Simulation summary

Q: What does scalar-relativistic r2SCAN give for an isolated neutral Rb–Pt atom pair (lowest-energy state found, separate α and β spatial orbitals)?
A: The net number of unpaired electrons at 1.4 Å is 1, the net number of unpaired electrons at 1.5 Å is 1, the net number of unpaired electrons at 1.6 Å is 1, the net number of unpaired electrons at 1.8 Å is 1, the net number of unpaired electrons at 2 Å is 1 and the net number of unpaired electrons at 2.2 Å is 1.

Q: What does scalar-relativistic r2SCAN give for an isolated neutral Ti–Te atom pair (lowest-energy state found, separate α and β spatial orbitals)?
A: The net number of unpaired electrons at 2.2 Å is 2.

Q: What does scalar-relativistic r2SCAN give for an isolated pair of neutral Cr and Ir atoms (lowest electronic state found, spin-unrestricted)?
A: The net number of unpaired electrons at 0.7 Å is 3, the net number of unpaired electrons at 0.8 Å is 3, the net number of unpaired electrons at 0.9 Å is 3, the net number of unpaired electrons at 1 Å is 3, the net number of unpaired electrons at 1.1 Å is 3 and the net number of unpaired electrons at 1.2 Å is 3.

Task: estimate the scalar-relativistic r2SCAN result for an isolated neutral P–Ir atom pair (lowest-energy state found, separate α and β spatial orbitals).
Answer: net number of unpaired electrons at 1.2 Å 0.00, net number of unpaired electrons at 1.3 Å 0.00, net number of unpaired electrons at 1.4 Å 0.00, net number of unpaired electrons at 1.5 Å 0.00, net number of unpaired electrons at 1.6 Å 0.00 and net number of unpaired electrons at 1.8 Å 0.00

Task: estimate the scalar-relativistic r2SCAN result for an isolated pair of neutral Ne and Sc atoms (lowest electronic state found, spin-unrestricted).
Answer: net number of unpaired electrons at 0.125 Å 1, net number of unpaired electrons at 0.15 Å 1, net number of unpaired electrons at 0.2 Å 1, net number of unpaired electrons at 0.25 Å 1, net number of unpaired electrons at 0.3 Å 1 and net number of unpaired electrons at 0.35 Å 1

Q: What does scalar-relativistic PBE0 give for an isolated neutral He–V atom pair (lowest-energy state found, separate α and β spatial orbitals) (remark: unlike r2SCAN's)?
A: The net number of unpaired electrons at 0.2 Å is 1 and the net number of unpaired electrons at 0.6 Å is 1.

Task: estimate the scalar-relativistic r2SCAN result for an isolated pair of neutral Sn and Ir atoms (lowest electronic state found, spin-unrestricted).
Answer: net number of unpaired electrons at 1.8 Å 1, net number of unpaired electrons at 2 Å 1 and net number of unpaired electrons at 2.2 Å 1

Task: estimate the scalar-relativistic r2SCAN result for an isolated neutral Si–Sc atom pair (lowest-energy state found, separate α and β spatial orbitals).
Answer: net number of unpaired electrons at 1.6 Å 1, net number of unpaired electrons at 1.8 Å 1 and net number of unpaired electrons at 2 Å 1

Q: What does scalar-relativistic PBE0 give for an isolated neutral Ag–Hf atom pair (lowest-energy state found, separate α and β spatial orbitals) (remark: unlike r2SCAN's)?
A: The net number of unpaired electrons at 2.2 Å is 1.

Task: estimate the scalar-relativistic r2SCAN result for an isolated neutral Tc–La atom pair (lowest-energy state found, separate α and β spatial orbitals).
Answer: net number of unpaired electrons at 1.6 Å 0.00, net number of unpaired electrons at 1.8 Å 0.00 and net number of unpaired electrons at 2 Å 2

Task: estimate the scalar-relativistic PBE0 result for an isolated neutral Ru–Hg atom pair (lowest-energy state found, separate α and β spatial orbitals) (remark: unlike r2SCAN's).
Answer: net number of unpaired electrons at 1.5 Å 0.00, net number of unpaired electrons at 1.6 Å 0.00 and net number of unpaired electrons at 2.2 Å 2

Q: What does scalar-relativistic CCSD(T) give for an isolated neutral Mn–Au atom pair (lowest-energy state found, separate α and β spatial orbitals) (remark: unlike r2SCAN's)?
A: The net number of unpaired electrons at 1.3 Å is 2 and the net number of unpaired electrons at 1.5 Å is 6.

Q: What does scalar-relativistic CCSD(T) give for an isolated neutral He–Re atom pair (lowest-energy state found, separate α and β spatial orbitals) (remark: unlike r2SCAN's)?
A: The net number of unpaired electrons at 1 Å is 1.

Task: estimate the scalar-relativistic r2SCAN result for an isolated neutral Se–Ba atom pair (lowest-energy state found, separate α and β spatial orbitals).
Answer: net number of unpaired electrons at 2.4 Å 0.00

Task: estimate the scalar-relativistic Hartree-Fock result for an isolated neutral Ti–Ga atom pair (lowest-energy state found, separate α and β spatial orbitals) (remark: unlike r2SCAN's).
Answer: net number of unpaired electrons at 1.2 Å 5, net number of unpaired electrons at 1.5 Å 5 and net number of unpaired electrons at 1.6 Å 5

Q: What does scalar-relativistic r2SCAN give for an isolated pair of neutral Os and Pb atoms (lowest electronic state found, spin-unrestricted)?
A: The net number of unpaired electrons at 0.5 Å is 2, the net number of unpaired electrons at 0.6 Å is 0.00, the net number of unpaired electrons at 0.7 Å is 0.00, the net number of unpaired electrons at 0.8 Å is 0.00, the net number of unpaired electrons at 0.9 Å is 0.00 and the net number of unpaired electrons at 1 Å is 0.00.

Task: estimate the scalar-relativistic PBE0 result for an isolated pair of neutral Mn and Sn atoms (lowest electronic state found, spin-unrestricted) (remark: unlike r2SCAN's).
Answer: net number of unpaired electrons at 1 Å 3, net number of unpaired electrons at 1.2 Å 1, net number of unpaired electrons at 1.4 Å 5 and net number of unpaired electrons at 1.6 Å 3

Q: What does scalar-relativistic MP2 give for an isolated neutral Zr–Pd atom pair (lowest-energy state found, separate α and β spatial orbitals) (remark: unlike r2SCAN's)?
A: The net number of unpaired electrons at 0.45 Å is 2, the net number of unpaired electrons at 0.5 Å is 2 and the net number of unpaired electrons at 0.7 Å is 4.

Task: estimate the scalar-relativistic r2SCAN result for an isolated neutral Co–Ru atom pair (lowest-energy state found, separate α and β spatial orbitals).
Answer: net number of unpaired electrons at 0.3 Å 1, net number of unpaired electrons at 0.35 Å 3, net number of unpaired electrons at 0.4 Å 3, net number of unpaired electrons at 0.45 Å 3, net number of unpaired electrons at 0.5 Å 3 and net number of unpaired electrons at 0.6 Å 3

Q: What does scalar-relativistic r2SCAN give for an isolated neutral H–Ca atom pair (lowest-energy state found, separate α and β spatial orbitals)?
A: The net number of unpaired electrons at 0.125 Å is 3, the net number of unpaired electrons at 0.15 Å is 1, the net number of unpaired electrons at 0.2 Å is 1, the net number of unpaired electrons at 0.25 Å is 1, the net number of unpaired electrons at 0.3 Å is 1 and the net number of unpaired electrons at 0.35 Å is 1.

Q: What does scalar-relativistic r2SCAN give for an isolated pair of neutral Ti and W atoms (lowest electronic state found, spin-unrestricted)?
A: The net number of unpaired electrons at 0.3 Å is 2, the net number of unpaired electrons at 0.35 Å is 0.00, the net number of unpaired electrons at 0.4 Å is 0.00, the net number of unpaired electrons at 0.45 Å is 0.00, the net number of unpaired electrons at 0.5 Å is 0.00 and the net number of unpaired electrons at 0.6 Å is 0.00.

Task: estimate the scalar-relativistic LDA result for an isolated pair of neutral In and Sb atoms (lowest electronic state found, spin-unrestricted) (remark: unlike r2SCAN's).
Answer: net number of unpaired electrons at 2.2 Å 0.00

Q: What does scalar-relativistic Hartree-Fock give for an isolated neutral C–Tl atom pair (lowest-energy state found, separate α and β spatial orbitals) (remark: unlike r2SCAN's)?
A: The net number of unpaired electrons at 1.6 Å is 3.

Q: What does scalar-relativistic ωB97M-V give for an isolated neutral Be–Bi atom pair (lowest-energy state found, separate α and β spatial orbitals) (remark: unlike r2SCAN's)?
A: The net number of unpaired electrons at 2.2 Å is 1.